bare Ag(111), Zn atom (in C2H5Zn; bonded to C, and to 3 Ag of the surface) of the adsorbed product of the step ZnEt2 → ZnEt* + Et*, coverage 0.87 per nm² by r²SCAN+rVV10 (remark: the product may have lower forms) => r(Zn-C) 1.96 Å, minimum adsorbate–substrate bond length d(Zn–Ag) 2.62 Å, Zn-Ag bond length to surface (max) 2.65 Å, vertical offset Δz from the highest non-H atom of the pre-adsorption surface 2.0 Å